Computed values

Q: What does PBE0-D3(BJ)//ωB97X-D3(BJ) give for the gas-phase dissociation TeO2Br2 → TeOBr2 + O (remark: not checked against measurements)?
A: The bond dissociation energy at 0 K is 1.95 eV.

Task: estimate the CCSD(T)//ωB97X-D3(BJ) result for the loss of CO from Mo(CO)(PF₃) to give Mo(PF₃) in the gas phase (remark: not checked against measurements; some of this molecule's thresholds have a large triples correction; a ground state's spin is unsure).
Answer: bond dissociation energy at 0 K 1.83 eV

Task: estimate the r²SCAN-D4//ωB97X-D3(BJ) result for the gas-phase dissociation PMe2(iPr) → PMe(iPr) + CH3 (remark: not checked against measurements).
Answer: bond dissociation energy at 0 K 2.85 eV

Task: estimate the B2GP-PLYP-D3(BJ)//ωB97X-D3(BJ) result for the gas-phase dissociation SiHFI → SiHF + I (remark: not checked against measurements).
Answer: bond dissociation energy at 0 K 1.95 eV